When Ba3Au4Bi2 (C2/m) is calculated with r2SCAN+rVV10, the average partial charge on barium by Bader partitioning is 1.36 e, the average partial charge on gold by Bader partitioning is -0.74 e and the average partial charge on bismuth by Bader partitioning is -0.56 e.

When Ca1 Cu1 O5 Te1 (C2/c) is calculated with r2SCAN+U, the average partial charge on calcium by Bader partitioning is 1.65 e, the average partial charge on copper by Bader partitioning is 1.23 e, the average partial charge on tellurium by Bader partitioning is 3.45 e and the average partial charge on oxygen by Bader partitioning is -1.27 e.